First-principles data

Task: estimate the r2SCAN+D3(BJ) result for HfS8W2 (P-3m1) (remark: doubtful).
Answer: electron effective mass 0.79 electron masses

Task: estimate the r2SCAN-L result for AuO7ScV2 (C2).
Answer: electron effective mass 3.05 electron masses

Q: What does rVV10 give for Cl6Li2Re (P-31m) (remark: not the ground state; doubtful)?
A: The electron effective mass is 3.03 electron masses.

Task: estimate the MS0 result for Be3Cd2Se5 (I-4m2).
Answer: electron effective mass 0.19 electron masses

Q: What does DFT-LDA give for Br4NbOTl (C2) (+1.6% isotropic strain within the (010) plane)?
A: The electron effective mass is 0.75 electron masses.

Q: What does MGGAC give for C2ClNO (P-1)?
A: The electron effective mass is 3.05 electron masses.

Q: What does HSE give for O8SnSr6 (Fm-3m)?
A: The electron effective mass is 0.40 electron masses.

Task: estimate the HSE result for ordered NaBa0.5Sr0.5BO3 (Cm) (+1% isotropic strain within the (100) plane).
Answer: electron effective mass 0.51 electron masses

Q: What does r²SCAN give for ordered TiGe0.5Si0.5O4 (I-4) (remark: doubtful)?
A: The electron effective mass is 3.65 electron masses.

Task: estimate the r²SCAN result for YTaN2O (P4mm) (at 5 GPa).
Answer: electron effective mass 0.24 electron masses

Q: What does SOGGA give for HfO6PtSr2 (C2/m) (at p = 5 GPa) (remark: doubtful)?
A: The electron effective mass is 0.48 electron masses.

Task: estimate the HSE result for gallium(II) sulfide (Pnnm) (remark: doubtful).
Answer: electron effective mass 0.65 electron masses

Q: What does HSE give for ordered Zr0.5Ti0.5O2 (P-421m) (+2% axial strain along [001] at fixed cross-section) (remark: doubtful)?
A: The electron effective mass is 4.16 electron masses.

Task: estimate the rVV10 result for C7H10NO5P (P-1).
Answer: electron effective mass 3.39 electron masses

Q: What does r²SCAN give for PS4Sr (P-1)?
A: The electron effective mass is 1.85 electron masses.

Q: What does rev-vdW-DF2 give for ordered WSe0.25Te1.75 (Pm) (+1.6% [100] uniaxial strain)?
A: The electron effective mass is 0.56 electron masses.

Q: What does r²SCAN give for BaCaGeS4 (P21/m) (-3% [100] uniaxial strain)?
A: The electron effective mass is 0.87 electron masses.

Q: What does GGA-PBEsol give for KCO2H (Cmcm) (+2% biaxial strain in the (100) plane, other dimensions held)?
A: The electron effective mass is 1.97 electron masses.

Task: estimate the DFT-LDA result for C6N6Se3 (P21/m) (remark: doubtful).
Answer: electron effective mass 1.69 electron masses

Task: estimate the r2SCAN+D3(BJ) result for C2H6Hg (P21/c) (using the C2H6Zn cell parameters) (remark: doubtful).
Answer: electron effective mass 0.95 electron masses

Task: estimate the HSE result for C4H7I2NSe2 (Cc) (using the C4H7I2NS2 cell parameters).
Answer: electron effective mass 4.36 electron masses

Task: estimate the GAM result for Br3In2Na (Immm).
Answer: electron effective mass 0.46 electron masses

Task: estimate the r²SCAN result for PtS (P42/mmc) (+1.5% biaxial strain in the (001) plane, other dimensions held).
Answer: electron effective mass 1.00 electron masses

Task: estimate the r²SCAN result for C6H4BBrO2 (C2/c) (-2.25% isotropic strain within the (001) plane).
Answer: electron effective mass 1.58 electron masses

Q: What does r²SCAN give for Mg2PbSeTe4Zn2 (Cm) (using the HgMg2Zn2SeTe4 cell parameters)?
A: The electron effective mass is 0.32 electron masses.

Task: estimate the DFT-LDA result for HfZrTiPtS8 (P2/m) (remark: doubtful: the gap is so narrow that the bands may be inverted).
Answer: electron effective mass 0.55 electron masses

Task: estimate the mBJ result for BiO6Pb2Sc (R-3) (+1.5% axial strain along [0001] at fixed cross-section).
Answer: electron effective mass 0.56 electron masses

Task: estimate the GGA-PBEsol result for Cl6MgTi (P-3).
Answer: electron effective mass 2.77 electron masses

Q: What does r2SCAN+rVV10 give for Hg4SeSnTe4 (Imm2)?
A: The electron effective mass is 0.26 electron masses.

Task: estimate the DFT-LDA result for C4H6 (C2/m) (-2.25% isotropic strain within the (001) plane).
Answer: electron effective mass 0.88 electron masses

Q: What does HSE give for ordered Cd0.2Zn0.8S0.4Se0.6 (Imm2) (-2% isotropic strain within the (100) plane)?
A: The electron effective mass is 0.16 electron masses.

Task: estimate the r2SCAN+D4 result for BiNaRb2 (P63/mmc).
Answer: electron effective mass 0.10 electron masses